DFT results

1. TiSc₂N₃ (space group P-3m1): PBEsol ωln 42.2 meV, clean-limit London penetration depth 51 nm, superconducting coherence length in the clean limit 3608 nm, λ⟨ω²⟩ 814 meV²
2. SnGd₂Se₂I₄ (space group P-3m1): r²SCAN+rVV10, calibrated δIS(¹¹⁹Sn) 4.06 mm/s
3. RbNaMo3O10 (space group Pnma): r²SCAN, of the electrons alone, at long wavelengths RI 1.875, optical birefringence 0.266
4. SnInRh₃Se₂ (space group R-3m): r2SCAN energy relative to competing phases -2 meV per atom, cohesive energy (E_coh) 4.39 eV per atom
5. AlSnTe (space group R-3m): HSE06 calculated energy gap 0.39 eV
6. B2 PdY: r2SCAN volume 21.4 Å³/atom
7. baddeleyite-type scandium oxyfluoride: vdW-DF3-opt2 mass density 3.87 g/cm³, energy relative to competing phases -42 meV per atom
8. AgCsTe (space group P6₃/mmc): r2SCAN magnetization M 0.00 μ_B/atom